First-principles data

compound & symmetry & case & functional & result \\
\hline
Zr2TiGeO8 & Cm & - & BLYP & mean electron effective mass 1.48 m_e \\
Co3NiSi8 & Cmmm & -1% uniaxial strain along [010] & MACE-MPA-0 (machine-learned potential) & energy relative to the unstrained cell 0.444 meV/atom; uniaxial stress, positive in tension -1.108 GPa \\